First-principles data

* Sr2CdBi2 intermetallic in Cmc21, no. 36: PBEsol a-axis length 4.856 Å, unit cell dimension b 18.05 Å, unit-cell edge length c 7.790 Å, volumetric mass density 6.863 g/cc, nearest-neighbor distance averaged over all atoms 3.105 Å